Computed values

MgZr2N2Cl4 [P-3m1] | G0W0 with the Bethe-Salpeter equation (from r2SCAN) | lowest direct exciton energy (G0W0+BSE) 3.01 eV | calculated binding energy of the exciton associated with the optical gap 0.49 eV
InRbBr2 [Pnma] | G0W0 with the Bethe-Salpeter equation (from r2SCAN) | lowest direct exciton energy (G0W0+BSE) 4.33 eV | calculated binding energy of the exciton associated with the optical gap 0.61 eV
ZrLi2Cl6 [R-3] | G0W0 with the Bethe-Salpeter equation (from r2SCAN) | lowest direct exciton energy (G0W0+BSE) 4.80 eV | calculated binding energy of the exciton associated with the optical gap 1.61 eV
cristobalite-like BPO4 | G0W0 with the Bethe-Salpeter equation (from r2SCAN) | lowest direct exciton energy (G0W0+BSE) 10.26 eV | calculated binding energy of the exciton associated with the optical gap 1.28 eV